tetragonal Cu2Nb5 (I4/mmm, #139) by MACE-MPA-0 (machine-learned potential) (remark: without LO-TO splitting) -> maximum zone-center phonon frequency (no LO-TO splitting) 205 cm-1
Ni2AgAl4 (R3m) by r2SCAN -> V/N 14.1 Å^3/atom
monoclinic K2MgSe3SiTe (Cm, #8), keeping the MgTl2SiTeSe3 lattice by HSE06 -> average electron effective mass 0.45 m0
tetragonal Ge3Se2SnTe2 (P4mm, #99), uniaxially strained by +1.6% along [110], zero transverse strain by HSE06 -> nearest-neighbor distance averaged over all atoms 2.712 Å, min. Sn–1NN distance 2.965 Å, longest Sn–neighbour distance in the first coordination sphere 3.149 Å